{"compound": "amorphous Ga-Zn oxide (Ga:Zn = 2:1)", "system": "O atom (of a hydroxyl; neighbours Ga at 1.89 Å (which has 5 O); H at 0.963 Å; 0.96 Å from the defect) at interstitial H (charge -1; as a hydroxyl; nearest metals Ga at 2.4 Å, Zn at 2.7 Å, Ga at 2.8 Å, Ga at 3.0 Å and Ga at 3.0 Å)", "method": "LAK ΔSCF on r2SCAN geometries", "remark": "a learned potential made the glass; metals trap two of the electrons; without the cell's charged background, about 0.2 eV higher per unit of positive charge", "E_B(O 1s) − ⟨E_B(O 1s, defect-free film)⟩ [eV]": 0.37}
{"compound": "amorphous In-Ga oxide (In:Ga = 1:2)", "system": "O atom (of a hydroxyl; neighbours Ga at 1.97 Å (which has 4 O), In at 2.21 Å (6 O), In at 2.42 Å (6 O); H at 0.995 Å; 1.0 Å from the defect) at interstitial H (charge +1; as a hydroxyl; nearest metals Ga at 2.3 Å, In at 2.6 Å, In at 2.6 Å, Ga at 2.7 Å and Ga at 2.7 Å)", "method": "HSE06 ΔSCF on r2SCAN geometries", "remark": "a learned potential made the glass; without the cell's charged background, about 0.2 eV higher per unit of positive charge", "E_B(O 1s) − ⟨E_B(O 1s, defect-free film)⟩ [eV]": 1.26}
{"compound": "am-Ga2O3", "system": "O atom (of those within 4 Å) whose 1s level changes most at an O vacancy holding one H (charge +1)", "method": "r2SCAN ΔSCF", "remark": "not checked against measurements; a learned potential made the glass; without the cell's charged background, about 0.2 eV higher per unit of positive charge; some sites include a lasting rearrangement of the glass", "average O 1s binding energy shift of 24 sites with respect to the O average in the defect-free film [eV]": 0.39, "O 1s core-level shift (CLS) from the mean O 1s BE of the defect-free film, minimum across 24 sites [eV]": -1.04, "highest of 24 site-resolved oxygen 1s binding-energy shifts, with the oxygen mean in the defect-free film taken as zero [eV]": 1.18}
{"compound": "bare, unpassivated amorphous HfO2", "system": "O atom (in C2H5O; bonded to C, and to Hf of the surface; accepting an H bond from O) of reacted EtOH (split into C2H5O (on Hf) and H (on O)), coverage 0.84 per nm²", "method": "r2SCAN ΔSCF on r2SCAN+rVV10 geometries", "remark": "not checked against measurements; one small patch, and a learned potential made the glass; other products may be lower", "ΔE_B(O 1s) relative to O bonded to H and C in gas-phase EtOH [eV]": -2.37, "initial-state part of the O 1s shift (relative to O bonded to H and C in gaseous EtOH) [eV]": 0.24, "final-state (screening) part of the O 1s shift (relative to O bonded to H and C in gaseous EtOH) [eV]": -2.61}
{"compound": "a-In–Ga–Zn–O with cation ratio In:Ga:Zn = 2:3:1", "system": "O atom (of a hydroxyl; neighbours In at 2.19 Å (which has 6 O), In at 2.20 Å (6 O), In at 2.32 Å (5 O); H at 1.005 Å; 1.01 Å from the defect) at interstitial H (charge +1; as a hydroxyl; nearest metals Ga at 2.6 Å, Zn at 2.6 Å, In at 2.7 Å, In at 2.7 Å and In at 2.7 Å)", "method": "LAK ΔSCF on r2SCAN geometries", "remark": "a learned potential made the glass; the structure isn't a minimum in HSE06; includes a lasting rearrangement of the glass; without the cell's charged background, about 0.2 eV higher per unit of positive charge", "E_B(O 1s) − ⟨E_B(O 1s, defect-free film)⟩ [eV]": 1.01}
{"compound": "a-In–Ga–Zn–O with cation ratio In:Ga:Zn = 1:3:6", "system": "O atom (neighbours Ga at 1.86 Å (which has 4 O), Zn at 2.02 Å (4 O), Zn at 2.03 Å (4 O), Zn at 2.11 Å (4 O)), defect-free, quenched sample 8", "method": "HSE06 ΔSCF on r2SCAN geometries", "remark": "not checked against measurements; a learned potential made the glass", "E_B(O 1s) − ⟨E_B(O 1s, defect-free film)⟩ [eV]": 0.45}
{"compound": "amorphous SiO2 with 4.1 OH per nm²", "system": "O atom (in ClOV; bonded to V; accepting an H bond from O) of the adsorbed product of the step O-H* + O-VOCl2* → (O)2VOCl* + HCl (earlier: VOCl3 binds at O-H and loses Cl as HCl), coverage 0.69 per nm²", "method": "HSE06 ΔSCF on r2SCAN+rVV10 geometries", "remark": "not checked against measurements; one small patch, and a learned potential made the glass; the surface is metastable, as it has a lower form; the product may have lower forms", "O 1s core-level shift (CLS) from the line of O bound to V in gas-phase VOCl3 [eV]": -0.87}
{"compound": "hydroxylated hexagonal La2O3(0001) surface at a coverage of 10.0 OH nm⁻²", "system": "surface O atom (bonded to 4 La; 3.1 Å below the adsorbate-free surface's top heavy atom) beside intact adsorbed HCOOH, coverage 0.83 per nm²", "method": "HSE06 ΔSCF on r2SCAN+rVV10 geometries", "remark": "its lab check passed, but had no case like this; one of several forms of this termination; the surface is metastable, as it has a lower form; the substrate's O line converged slowly; at best metastable, as a reacted form is lower; a bond of the surface opens; a little less sure, as it converged slowly", "O 1s core-level shift with respect to the substrate line [eV]": -0.28}